Formula; Space group; Functional; Remark; Average nearest-neighbor distance around Lu (CN = 3) [angstrom]
rhombohedral LuAlO3; R-3c; PBE; doubtful; 2.168